Calculated properties

Q: What does LDA give for Y/Ta-substituted BaTiO₃ in the perovskite structure (1 Ti-site Y and 1 Ti-site Ta per 8 f.u.) (lowest arrangement found, stress-free, space group Cm, pseudocubic axes a ≤ b ≤ c, single domain at 0 K and fixed strain) (remark: the same calculation in r2SCAN+rVV10 missed its lab check; the cell is polar, so this may be a frozen ferroelectric's response)?
A: The directionally averaged static relative permittivity εr is 65.4, the a-axis static dielectric constant is 84.3, the static dielectric tensor component εbb is 84.3 and the static permittivity parallel to the c axis is 27.8.

Q: What does LDA give for polar orthorhombic (Pca21) HfO2 with Gd on 12.5% of the cation sites and compensating vacancies on 3.12% of the O sites ((001) film at +2% biaxial strain, one quasi-random Hf28Gd4O62 cell) (remark: not checked against measurements)?
A: The mean strain-clamped static permittivity, electronic plus ionic is 23.6, the εzz^S (static, z along the film normal) is 24.5, the average high-frequency dielectric constant ε∞ is 5.02, the low-frequency dielectric constant along [100], the long axis, at constant strain is 20.6, the constant-strain static dielectric constant, b-axis component is 25.6 and the εc at fixed strain (static, polar axis) is 24.5.

Q: What does r2SCAN+rVV10 with PBEsol's Born charges and ε∞ give for perovskite CaTiO3 with 3 Zr for Ti in 8 formula units (one quasi-random cell, stress-free, space group P1, pseudocubic axes a ≤ b ≤ c, single domain at 0 K and fixed strain) (remark: this method missed its lab check; the cell is polar, so this may be a frozen ferroelectric's response; r2SCAN+rVV10 overestimates undoped CaTiO3's permittivity)?
A: The directionally averaged static relative permittivity εr is 70.0, the a-axis static dielectric constant is 81.5, the static dielectric tensor component εbb is 82.0 and the static permittivity parallel to the c axis is 46.4.

Q: What does LDA give for Ca-doped, O-deficient tetragonal HfO₂ (P42/nmc) with Ca on 3.12% of cation sites and compensating vacancies on 1.56% of O sites (clamped to the polar phase's (001) plane at 0% biaxial strain, in its own lowest orientation, one quasi-random Hf31CaO63 cell) (remark: the same calculation in r2SCAN+rVV10 missed its lab check; linear only in small fields; functionals disagree widely)?
A: The mean strain-clamped static permittivity, electronic plus ionic is 71.9, the static ε^S33 in the film frame, with the fourfold axis in the film plane is 100.8, the lowest principal static dielectric constant at constant strain is 19.5, the intermediate principal component of the static permittivity tensor (clamped) is 94.1 and the largest principal low-frequency dielectric constant, clamped (fixed strain) is 102.1.

Task: estimate the r2SCAN+rVV10 result for Be-doped polar orthorhombic ZrO₂ (Pca2₁) with Be on 3.12% of cation sites and charge-compensating vacancies on 1.56% of O sites ((001) film at 0% biaxial strain, one quasi-random Zr31BeO63 cell) (remark: not checked against measurements).
Answer: mean strain-clamped static permittivity, electronic plus ionic 26.4, εzz^S (static, z along the film normal) 30.6, average high-frequency dielectric constant ε∞ 4.97, low-frequency dielectric constant along [100], the long axis, at constant strain 21.5, constant-strain static dielectric constant, b-axis component 27.1 and εc at fixed strain (static, polar axis) 30.6

Task: estimate the PBEsol result for tetragonal (P42/nmc) Hf0.5Zr0.5O2 with Se on 3.12% of the anion sites (stress-free, one quasi-random Hf16Zr16O62Se2 cell) (remark: the same calculation in r2SCAN+rVV10 missed its lab check; the tetragonal cell is distorted, and is tetragonal only on average; functionals disagree widely).
Answer: mean strain-clamped static permittivity, electronic plus ionic 47.9, lowest principal static dielectric constant at constant strain 21.8, intermediate principal component of the static permittivity tensor (clamped) 37.1 and largest principal low-frequency dielectric constant, clamped (fixed strain) 84.8

Q: What does PBEsol give for SrZrO₃ perovskite ((001) film at +2% biaxial strain, space group Pnma, pseudocubic axes a ≤ b, single domain at 0 K and fixed strain) (remark: not checked against measurements)?
A: The directionally averaged static relative permittivity εr is 47.7, the static εr perpendicular to the film surface is 34.6, the a-axis static dielectric constant is 54.2, the static dielectric tensor component εbb is 54.2 and the static permittivity parallel to the c axis is 34.6.

Task: estimate the PBEsol result for monoclinic P21/c Hf₀.₅Zr₀.₅O₂ with 3.12% cation-site Mg doping and 1.56% of O sites vacant for charge compensation (clamped to the polar phase's (111) plane at -1% biaxial strain, in its own lowest orientation, one quasi-random Zr16Hf15MgO63 cell) (remark: not checked against measurements; the monoclinic phase is strongly distorted).
Answer: mean strain-clamped static permittivity, electronic plus ionic 23.5, εr,⊥ (static, clamped), long axis ~55° and twofold axis ~55° to the film's normal, normal within its acute angle 21.7, average high-frequency dielectric constant ε∞ 5.05, lowest principal static dielectric constant at constant strain 16.9, intermediate principal component of the static permittivity tensor (clamped) 22.5 and largest principal low-frequency dielectric constant, clamped (fixed strain) 31.0

Q: What does HSE06 give for Hf₀.₅Zr₀.₅O₂:Al,Si (P21/c monoclinic), Al on 12.5% and Si on 6.25% of cation sites, compensating vacancies on 3.12% of O sites (stress-free, one quasi-random Hf13Zr13Al4Si2O62 cell)?
A: The mean strain-clamped static permittivity, electronic plus ionic is 16.9, the lowest principal static dielectric constant at constant strain is 15.2, the intermediate principal component of the static permittivity tensor (clamped) is 17.6 and the largest principal low-frequency dielectric constant, clamped (fixed strain) is 18.0.

Task: estimate the r²SCAN result for tetragonal P42/nmc Hf₀.₅Zr₀.₅O₂ with Ce substituting 6.25% of the cations (clamped to the polar phase's (001) plane at -1% biaxial strain, in its own lowest orientation, one quasi-random Hf15Zr15Ce2O64 cell) (remark: the same calculation in r2SCAN+rVV10 missed its lab check).
Answer: mean strain-clamped static permittivity, electronic plus ionic 60.7, static ε^S33 in the film frame, with the fourfold axis in the film plane 86.4, lowest principal static dielectric constant at constant strain 18.9, intermediate principal component of the static permittivity tensor (clamped) 75.3 and largest principal low-frequency dielectric constant, clamped (fixed strain) 88.1

Task: estimate the HSE06 result for monoclinic P21/c Hf₀.₅Zr₀.₅O₂ co-doped with La (12.5%) and Ta (12.5%) on the cation sublattice (stress-free, one quasi-random Hf12Zr12La4Ta4O64 cell).
Answer: mean strain-clamped static permittivity, electronic plus ionic 23.2, lowest principal static dielectric constant at constant strain 17.5, intermediate principal component of the static permittivity tensor (clamped) 22.5 and largest principal low-frequency dielectric constant, clamped (fixed strain) 29.6

Task: estimate the r²SCAN result for monoclinic P21/c HfO₂ co-doped with La (12.5%) and W (6.25%) on the cation sublattice (stress-free, one quasi-random Hf26La4W2O64 cell) (remark: the monoclinic phase is strongly distorted).
Answer: mean strain-clamped static permittivity, electronic plus ionic 25.3, lowest principal static dielectric constant at constant strain 18.1, intermediate principal component of the static permittivity tensor (clamped) 27.7 and largest principal low-frequency dielectric constant, clamped (fixed strain) 30.2